Computed values

Compound; Symmetry; Method; Result
ScCoIrSi₂; I4̄m2, tetragonal; DFT-r2SCAN; g(E_F) 0.43 per eV per atom
Cs₂PdNp₃O₁₂; R3̄m, rhombohedral; DFT-r2SCAN; "energy above the convex hull 0.0 meV/atom; crystal binding energy relative to isolated atoms 5.41 eV atom⁻¹; density ρ 6.76 g/cc; formation energy per atom including spin-orbit coupling -2.537 eV atom⁻¹"